H2O2 adsorbed on Ni(111) was studied in r2SCAN+rVV10//rev-vdW-DF2 (remark: the same calculation in rev-vdW-DF2 missed its lab check), where its adsorption energy (negative if bound) equals -0.72 eV and its formation energy (against H2O(g) and H2(g)) equals 2.91 eV. the reaction SiH3CH3* → CH3* + SiH3* on Mo(110) was studied in RPBE//rev-vdW-DF2 (remark: not checked against measurements), where its reaction energy (each species adsorbed separately) equals -0.40 eV. Within ωB97M-V without VV10//ωB97X-D3(BJ), gaseous RuCp(SiH3)(CO) (name: carbonyl(cyclopentadienyl)(silyl)ruthenium) (remark: not checked against measurements) is found to have a mean static electronic polarizability of 19.8 Å³. Within HSE06+D3(BJ)//r2SCAN+rVV10, Ru_6/SiO$_2$(101) (α-cristobalite, 4.9 NH$_2$ nm⁻²) (lowest-lying isomer found, unreacted with the support) (remark: the same calculation in r2SCAN+rVV10 missed its lab check; may include a change of the surface itself; the surface is metastable, as it has a lower form) is found to have a binding energy per atom against free atoms (positive if bound) of 3.07 eV and an energy to split into adsorbed clusters of 4 and 2 atoms of 3.52 eV. the product complex of the gas-phase abstraction TiCpCl3 + H → TiCpCl2 + HCl (calculated as a doublet) was studied in ωB97X-D3(BJ), where its entropy at 298 K and 1 bar relative to the separated reactants equals -90.0 J/(mol K), its Cl-H distance (additional bond between the two reactants) equals 2.05 Å, its Cl-H Mayer bond order (additional bond between the two reactants) equals 0.14, its total Hirshfeld charge on the first reactant's atoms equals -0.13 e and its net spin population on the first reactant's atoms equals 0.99. free-standing 2H-MoSe$_2$ monolayer with Mo replacing one Se atom and a neighbouring Se atom missing from the same plane was studied in r2SCAN+rVV10 (remark: not checked against measurements), where its formation energy when neutral (from bcc Mo and solid Se) equals 7.36 eV, its formation energy when neutral (Mo-rich) equals 5.31 eV and its formation energy when neutral (Se-rich) equals 9.40 eV. Within scalar-relativistic r2SCAN, an isolated pair of neutral Br and Os atoms (lowest electronic state found, head-on collision, by centre-of-mass energy) (remark: not checked against measurements; lacks spin-orbit coupling, which matters here) is found to have a distance of closest approach (at 1 eV) of 1.811 Å, a distance of closest approach (at 3 eV) of 1.744 Å, a distance of closest approach (at 10 eV) of 1.606 Å, a distance of closest approach (at 30 eV) of 1.413 Å and a distance of closest approach (at 100 eV) of 1.161 Å. the gas-phase reaction WF6 + Si(NH2)4 → W(NHSi(NH2)3)F5 + HF (second reactant: a molecular model of an amino group; surface modeled: silicon nitride) was studied in ωB97M-V//ωB97X-D3(BJ) (remark: not checked against measurements; another of the model's groups binds in the highest saddle, which may lie too low), where its activation enthalpy at 298 K (from separated reactants, singlet path) equals 60.6 kJ/mol. S on O's site next to interstitial O in monoclinic HfO2 in P21/c (charge -2, on the O site with 3 Hf at 2.04 to 2.14 Å) was studied in r2SCAN meta-GGA (remark: such values missed their lab check), where its initial-state O 1s binding-energy shift from the perfect crystal (one atom 3.3 Å from the defect's centre) equals -0.61 eV, its initial-state O 1s binding-energy shift from the perfect crystal (one atom 3.4 Å from the defect's centre, the lower in value of 2 sorts there) equals -0.56 eV, its initial-state O 1s binding-energy shift from the perfect crystal (one atom 3.4 Å from the defect's centre, the higher in value of 2 sorts there) equals -0.30 eV, its initial-state O 1s binding-energy shift from the perfect crystal (one atom 3.8 Å from the defect's centre) equals -0.49 eV, its initial-state O 1s binding-energy shift from the perfect crystal (one atom 3.9 Å from the defect's centre) equals -0.47 eV and its initial-state O 1s binding-energy shift from the perfect crystal (one atom 5.7 Å from the defect's centre) equals -0.63 eV. H2O adsorbed on Si-terminated NbSi2(10-12) was studied in optB88-vdW//rev-vdW-DF2 (remark: the same calculation in rev-vdW-DF2 missed its lab check on binding energies), where its harmonic free energy of adsorption at 10 Pa (200 °C) equals 0.59 eV, its harmonic free energy of adsorption at 10 Pa (300 °C) equals 0.80 eV and its harmonic free energy of adsorption at 10 Pa (400 °C) equals 1.00 eV. initially bare wurtzite ZnO(10$\bar{1}$0) after replacing 0.7 O per nm² by 2 Cl apiece (A = 1.34 nm² per surface cell) was studied in rev-vdW-DF2//r2SCAN+rVV10, where its shift of the vacuum level from the unmodified surface (against the potential deep in the slab) equals 0.27 eV. COOH* → CO* + OH* on Co/Si-terminated CoSi$_2$(110) was studied in harmonic transition-state theory on rev-vdW-DF2 (remark: this method missed its lab check on barriers; the saddle is mainly another motion than the bond's breaking), where its log10 of the forward rate constant in s⁻¹ (200 °C) equals 4.8, its log10 of the forward rate constant in s⁻¹ (300 °C) equals 6.4, its log10 of the forward rate constant in s⁻¹ (400 °C) equals 7.5 and its log10 of the backward rate constant in s⁻¹ (300 °C, per site at unit coverages) equals -5.1. Within rev-vdW-DF2//r2SCAN+rVV10, the reaction N-H* + SiMe3(OMe) → N-SiMe3* + MeOH (first ligand exchange) on β-phase Si$_3$N$_4$(0001) with surface group densities of 6.0 nm⁻² (NH$_2$) and 6.0 nm⁻² (NH) (lateral cell area of 1.50 nm²) (remark: not checked against measurements) is found to have an adsorption energy before reaction (negative if bound) of -0.43 eV, a reaction energy (from the separated reactants to the separated products) of 0.20 eV, a reaction energy (from the separated reactants to the adsorbed products, before desorption) of 0.03 eV and a desorption energy of the gaseous product of 0.17 eV. the reaction BH* → B* + H* on Ir(211) precovered with 14.6 F per nm² (1.09 nm² cell) was studied in RPBE//rev-vdW-DF2 (remark: the layer rearranges into a higher form than its reference, and a lower one may exist; an adsorbed state may be short-lived; the layer has a lower arrangement that the search missed; the layer rearranges into a lower form than its reference; the products may have a lower form, or attract; the top lies below the separated reactants or products), where its reverse activation barrier from the separately adsorbed products equals -1.14 eV. Within HSE06 hybrid DFT, the C–O complex (C$_{i}$–O$_{i}$) in 4H-SiC (ground-state configuration in each charge state) (remark: not checked against measurements) is found to have a change in formation energy at a hydrostatic volume change of -1.5% (charge +2, Fermi level at the valence band top) of 394 meV, a change in formation energy at a hydrostatic volume change of +1.5% (charge +2, Fermi level at the valence band top) of -380 meV, a change in formation energy at -2% biaxial strain in the (001) plane (charge +2, Fermi level at the valence band top) of 676 meV, a change in formation energy at +2% biaxial strain in the (001) plane (charge +2, Fermi level at the valence band top) of -313 meV, a change in formation energy at -1% strain under uniaxial stress along [100] in the most favourable orientation (charge +2, Fermi level at the valence band top) of 153 meV and a change in formation energy at +1% strain under uniaxial stress along [100] in the most favourable orientation (charge +2, Fermi level at the valence band top) of -71 meV. The C–vacancy complex (C$_{Si}$–V$_{Si}$) in zincblende Si$_{0.5}$Ge$_{0.5}$ (ordered alloy, total magnetic moment 0 μB for q = 0 and 1 μB for q = -1) was studied in HSE06 hybrid DFT (remark: the same atoms are lower as another defect; the spin is unsure; the carrier changes its orbital on the way; from an extrapolated curve; such barriers missed their lab check, and real ones can be far lower), where its classical capture barrier from the configuration-coordinate curves (electron capture at charge 0) equals 0.88 eV.